[r²SCAN] potassium lanthanum palladium oxide KLaPdO₃ (space group C2/m, No. 12): electron Fröhlich coupling constant = 2.25, electron polaron binding energy = 106 meV, electron-polaron mass m_pol = 1.2 m₀, hole–LO-phonon Fröhlich coupling α_h = 4.91, binding energy E_pol of a hole polaron = 252 meV, mean LO phonon frequency ω_LO = 46 meV
[r²SCAN] ZnS (space group P63mc): maximum e_33 over all directions = 0.16 C m⁻², highest longitudinal piezoelectric charge constant d = 1.6 pC/N, largest piezoelectric shear constant d = 2.6 pC/N, hydrostatic d coefficient magnitude = 0.1 pC/N, maximum longitudinal piezoelectric voltage coefficient g_33* = 20.7 mV m/N, maximum k_t² = 0.2 %
[HSE06 with spin–orbit coupling] Ba₂ZnTeO₆ (space group Fm-3m, No. 225), p-type carriers: 900 K Seebeck coefficient when doped to 1e+18 carriers per cubic centimeter = 856 uV/K, 900 K Seebeck coefficient when doped to 1e+19 carriers per cubic centimeter = 658 uV/K, 900 K Seebeck coefficient when doped to 1e+20 carriers per cubic centimeter = 460 uV/K, 900 K Seebeck coefficient when doped to 1e+21 carriers per cubic centimeter = 263 uV/K
[r2SCAN+rVV10] tin sesquioxide (space group R-3, No. 148), calculated at 600 K: frequency ω at which the normalized cumulative κ_L of 100 nm grains reaches 50% = 59 cm-1, frequency ω at which the normalized cumulative κ_L of 100 nm grains reaches 90% = 141 cm-1
[r²SCAN] Ho(SeO₃)Cl (space group Pnma, No. 62), calculated at 300 K: frequency ω at which the normalized cumulative κ_L reaches 50% = 44 cm-1, frequency ω at which the normalized cumulative κ_L reaches 90% = 146 cm-1
[r2SCAN+U] barium dysprosium manganese oxide BaDy₂MnO₅ (space group Pnma, No. 62): average self-force constant of Ba = 86 N/m, average self-force constant of Dy = 240 N/m, average self-force constant of Mn = 205 N/m, average self-force constant of O = 143 N/m
[r2SCAN+rVV10] Sr₂OTe (space group P4/nmm, No. 129), calculated at 300 K: median free path ℓ of the phonons that carry heat = 18 nm, κ-weighted median phonon speed = 1.9 km/s, median τ_ph (heat carriers) = 8.8 ps
[r2SCAN and HSE06] magnesium cobalt chromium sulfide MgCoCrS₄ (space group Imma, No. 74): highest polar LO phonon frequency = 418 cm-1
[HSE] lithium terbium tetraphosphate (space group C2/c, No. 15): ε_∞ = 2.55, real part of the refractive index = 1.60, birefringence = 0.018, below-gap reflectance = 0.053, electronic polarizability α_e = 18.0 Å³ per formula unit
[r2SCAN+U] neodymium iron oxide Nd₃FeO₆ (space group Cmc2₁, No. 36), calculated at 300 K: median free path ℓ of the phonons that carry heat = 63 nm, κ-weighted median phonon speed = 2.7 km/s, median τ_ph (heat carriers) = 17 ps
[r2SCAN+rVV10] CuAsTe₃ (space group Cmc2₁, No. 36) (remark: without LO-TO splitting): ω_max(Γ) = 190 cm-1
[r2SCAN+U] zinc aluminum chromium oxide Zn₂Al₃CrO₈ (space group R-3m, No. 166): computed bandgap = 3.85 eV
[r²SCAN] ErAsSe (space group Pnma, No. 62), calculated at 300 K: frequency ω at which the normalized cumulative κ_L reaches 50% = 79 cm-1, frequency ω at which the normalized cumulative κ_L reaches 90% = 144 cm-1
[r²SCAN] barium peroxide (space group C2/c, No. 15): low-frequency dielectric constant = 15.7; vs measured: BaO2 (C11, I4/mmm): static permittivity = 10.7 (at 2 MHz)
[HSE06 with spin–orbit coupling] tungsten trioxide (space group P4/nmm, No. 129): intrinsic thermopower at 900 K with a scattering rate proportional to the density of states = -959 uV/K
[HSE] lead zirconate (space group Amm2, No. 38), O 1s core level: binding energy with respect to the top of the valence band = 526.66 eV
[HSE06 with spin–orbit coupling] InTiSbO6 (space group P-31c), holes: 900 K Seebeck coefficient when doped to 1e+18 carriers per cubic centimeter = 884 uV/K, 900 K Seebeck coefficient when doped to 1e+19 carriers per cubic centimeter = 685 uV/K, 900 K Seebeck coefficient when doped to 1e+20 carriers per cubic centimeter = 487 uV/K, 900 K Seebeck coefficient when doped to 1e+21 carriers per cubic centimeter = 288 uV/K
[r2SCAN+rVV10] C₄H₇ClN₂Na₂O₄S (space group Imma, No. 74): vibrational contribution to the free energy at 50 K = 172 meV per atom, vibrational contribution to the free energy at 100 K = 170 meV per atom, vibrational contribution to the free energy at 200 K = 162 meV per atom, vibrational contribution to the free energy at 298 K = 149 meV per atom, vibrational contribution to the free energy at 600 K = 85 meV per atom, vibrational contribution to the free energy at 1000 K = -43 meV per atom
[r²SCAN] Cu₄NiSi₂S₇ (space group P1, No. 1), calculated at 300 K: cubic force at classical thermal amplitudes (% of harmonic) = 20, percentage contribution of four-phonon processes to the scattering of heat-carrying phonons = 13
[r2SCAN with spin–orbit coupling] intermetallic YNbPd₂Sn₂ (space group Pmn2₁, No. 31), n-type carriers (remark: The undoped crystal's own electrons and holes change the coefficient by 10 μV/K or more up to 10¹⁹ per cm³ at 600 K and up to 10²⁰ at 900 K, and the second set's often at heavier doping and lower temperature too. Those values hang on the gap, and on giving electrons and holes the same relaxation time. HSE06 gives these bands a gap of 0.54 eV): 300 K Seebeck coefficient when doped to 1e+18 carriers per cubic centimeter = -535 uV/K, 300 K Seebeck coefficient when doped to 1e+19 carriers per cubic centimeter = -340 uV/K, 300 K Seebeck coefficient when doped to 1e+20 carriers per cubic centimeter = -165 uV/K, 300 K Seebeck coefficient when doped to 1e+21 carriers per cubic centimeter = -53 uV/K
[r2SCAN with spin–orbit coupling] wurtzite gallium phosphide, n-type carriers: 600 K Seebeck coefficient when doped to 1e+18 carriers per cubic centimeter = -703 uV/K, 600 K Seebeck coefficient when doped to 1e+19 carriers per cubic centimeter = -505 uV/K, 600 K Seebeck coefficient when doped to 1e+20 carriers per cubic centimeter = -309 uV/K, 600 K Seebeck coefficient when doped to 1e+21 carriers per cubic centimeter = -126 uV/K
[HSE06 with spin–orbit coupling] gallium aluminum telluride GaAl₂Te₃ (space group C2/m, No. 12), p-type carriers: 300 K Seebeck coefficient when doped to 1e+18 carriers per cubic centimeter = 505 uV/K, 300 K Seebeck coefficient when doped to 1e+19 carriers per cubic centimeter = 309 uV/K, 300 K Seebeck coefficient when doped to 1e+20 carriers per cubic centimeter = 130 uV/K, 300 K Seebeck coefficient when doped to 1e+21 carriers per cubic centimeter = 28 uV/K
[r²SCAN] Mn3Sn2 (space group Pnma): u_rms(Mn) along a at 298 K = 0.087 Å, b-axis RMS displacement of Mn at 298 K = 0.078 Å, 298 K rms displacement ⟨u_c²⟩^(1/2) of manganese atoms = 0.092 Å, u_rms(Sn) along a at 298 K = 0.088 Å, b-axis RMS displacement of Sn at 298 K = 0.093 Å, 298 K rms displacement ⟨u_c²⟩^(1/2) of tin atoms = 0.087 Å
[r2SCAN with spin–orbit coupling] calcium gold phosphide CaAuP (space group P6₃/mmc, No. 194) (remark: The undoped crystal's own electrons and holes change the coefficient by 10 μV/K or more up to 10²⁰ per cm³ at 300 K, up to 10²⁰ at 600 K and up to 10²⁰ at 900 K, and the second set's often at heavier doping and lower temperature too. Those values, of which some even have their sign reversed, hang on the overlap, and on giving electrons and holes the same relaxation time. r2SCAN can close a real gap): undoped electrical conductivity over relaxation time along the a axis at room temperature = 34 ×10¹⁸ per Ω m s, undoped electrical conductivity over relaxation time along the a axis at 600 K = 37 ×10¹⁸ per Ω m s, undoped electrical conductivity over relaxation time along the a axis at 900 K = 42 ×10¹⁸ per Ω m s, undoped conductivity σ along lattice vector c divided by scattering time τ at room temperature = 3.8 ×10¹⁸ per Ω m s, undoped conductivity σ along lattice vector c divided by scattering time τ at 600 K = 6.4 ×10¹⁸ per Ω m s, undoped conductivity σ along lattice vector c divided by scattering time τ at 900 K = 9.4 ×10¹⁸ per Ω m s
[r2SCAN+rVV10] rubidium potassium mercury antimonide Rb₂K₂HgSb₂ (space group R-3m, No. 166): average phonon frequency of the Rb atoms = 62 cm-1, average phonon frequency of the K atoms = 93 cm-1, average phonon frequency of the Hg atoms = 66 cm-1, average phonon frequency of the Sb atoms = 85 cm-1
[r2SCAN+rVV10] RbNdSe2 (space group R-3m), at 300 K: frequency ω at which the normalized cumulative κ_L of 100 nm grains reaches 50% = 58 cm-1, frequency ω at which the normalized cumulative κ_L of 100 nm grains reaches 90% = 136 cm-1
[r2SCAN+rVV10 and r2SCAN] aluminum tin telluride Al₂SnTe (space group I-42d, No. 122): stiffness matrix element C11 = 71.6 GPa, stiffness matrix element C12 = 37.8 GPa, stiffness matrix element C13 = 35.9 GPa, stiffness matrix element C33 = 73.2 GPa, stiffness matrix element C44 = 33.1 GPa, stiffness matrix element C66 = 35.1 GPa
[r²SCAN] YAs₃O₉ (space group Cc, No. 9): stiffness matrix element C44 = 24.3 GPa, stiffness matrix element C55 = 18.1 GPa, stiffness matrix element C66 = 28.4 GPa, stiffness matrix element C15 = -10.9 GPa, stiffness matrix element C25 = -1.2 GPa, stiffness matrix element C35 = -3.0 GPa
[r²SCAN] yttrium zinc sulfide Y₄ZnS₃ (space group I4/mmm, No. 139): room-temperature resistivity = 36.0 μΩ-cm
[r2SCAN+U and HSE06] nickel oxide Ni₅O₆ (space group C2/m, No. 12): highest polar LO phonon frequency = 642 cm-1
[r²SCAN] Rb₆Si₁₀O₂₃ (space group Amm2, No. 38) (remark: signs depend on the cell's orientation): piezoelectric stress coefficient e15 = 0.09 C m⁻², piezoelectric stress coefficient e24 = -0.02 C m⁻², piezoelectric stress coefficient e31 = 0.08 C m⁻², piezoelectric stress coefficient e32 = -0.11 C m⁻², piezoelectric stress coefficient e33 = -0.09 C m⁻²
[r2SCAN+rVV10] yttrium bismuth selenide YBiSe₃ (space group R3m, No. 160), calculated at 300 K: median group velocity v_g of the heat carriers in the most thermally resistive direction = 1.4 km/s, τ_median of heat carriers along the axis of smallest κ = 120 ps